Simulation summary

| Crystal | Space group | Case | Theory | Remark | Result |
|---|---|---|---|---|---|
| 4H-SiC(112̄0), clean before adsorbing 3.7 F nm⁻² | - | reaction 1/2 F2(g) → F(surface), surface area of 1.07 nm² per cell | HSE06//r²SCAN+rVV10 | r2SCAN+rVV10 missed its lab check on metals | mean ΔE_rxn from zero up to this coverage -4.51 eV; ΔEr averaged over the coverage interval starting at 1.9 nm⁻² and ending at this coverage -4.49 eV |
| alpha-Al2O3 | R-3c | N on O's site, net spin 0 μB at charge +3 and 1 μB at charge +2 | r²SCAN + one-dimensional multiphonon theory with HSE06 coupling | it has rearranged away from the named sites; one charge would lose its carrier to a band; from an extrapolated curve; other routes probably dominate; such values missed their lab check badly, and real capture can be far faster | direct nonradiative multiphonon electron capture cross section at T = 300 K, initial charge state +3 2.5e-15 cm² |
| wurtzite GaN | P63mc | Fe on Ga's site next to Sc on Ga's site, charge 0, spin 5/2, about C1 symmetry, nucleus: Ga with 4 N at 1.93 to 1.96 Å, 3.21 Å from the atom with the most spin | DD-PBE0 on HSE06 geometries | the isotropic part lacks core polarization | ⁶⁹Ga isotropic hyperfine coupling 7.96 MHz; ⁶⁹Ga anisotropic hyperfine parameter b (A∥ = a + 2b) 1.16 MHz |
| Zn2SnO4 (P4122) with Ce on 6.25% of the Sn sites (7.7×10²⁰ cm⁻³) | - | periodic array of neutral dopants, at the undoped r2SCAN lattice, no spin-orbit coupling | r2SCAN | not checked against measurements | mean energy of the second-lowest Ce f level in the conduction band (above the valence band edge) 2.74 eV; bottom of the second-lowest Ce f level in the conduction band (above the valence band edge) 2.53 eV; top of the second-lowest Ce f level in the conduction band (above the valence band edge) 3.03 eV; filling of the second-lowest Ce f level in the conduction band 0.0 %; share on Ce of the second-lowest Ce f level in the conduction band 92 % |
| bare Si0.5Ge0.5(100), with buckled dimers (p(2×2)) | - | surface Si atom (bonded to Si and 2 Ge, and to O of the adsorbate; 0.5 Å below the adsorbate-free surface's top heavy atom) beside intact adsorbed O3, coverage 0.82 per nm² | r²SCAN on r²SCAN+rVV10 geometries | one random arrangement of the alloy; at best metastable, as a reacted form is lower | net Bader charge of the silicon atom in the ground state 0.94 e; q_Bader(Si) with the core hole (hole charge included) 0.15 e |
| elementary step SiH₃Cl* → SiH₂Cl* + H* on NbSi₂(101̄2) (Si termination) with N(CH₃)₂ pre-adsorbed at 3.9 per nm² | - | in-plane cell area 1.53 nm² | harmonic transition-state theory on RPBE//rev-vdW-DF2 | an adsorbed state may be short-lived; the layer rearranges into a higher form than its reference, and a lower one may exist; the reactant is unbound in this method, so this means little | log10 of the forward rate constant in s⁻¹ at 200 °C 4.5; log10 of the forward rate constant in s⁻¹ at 300 °C 5.6; log10 of the forward rate constant in s⁻¹ at 400 °C 6.4 |
| aqueous oxidation of the Si-Si bond of Si(OH)3-SiH2CH3 (a cluster model of carbon-doped silicon) by peracetic acid | - | 3 more waters included explicitly, 1 mol dm⁻³ etchant, oxidation proceeds stepwise | B3LYP-D4/C-PCM | this method missed its lab check | ΔG at 25 °C from the lower to the upper of the two points defining the ωB97M-V barrier 56.9 kJ mol⁻¹ |
| heavily Cd-doped 4H-SiC (P6_3mc) with 6.25% substitution on the Si sublattice (3.0×10²¹ cm⁻³) | - | ordered array of neutral impurities on hexagonal (h) sites, 4 nearest-neighbor C, pure host's r2SCAN lattice, local symmetry 3m, spin-orbit coupling neglected | HSE06 on r²SCAN geometries | not checked against measurements; another form is close in energy, and other methods may prefer it; the valence band edge is ill-defined | doping-induced energy shift of the lowest VBM sublevel, majority spin -0.236 eV; spectral weight of the lowest level of the split valence band edge (majority spin) 69 %; doping-induced energy shift of the second-lowest VBM sublevel, majority spin 1.306 eV; spectral weight of the next-to-lowest majority-spin level formed by the splitting of the top of the valence band 19 % |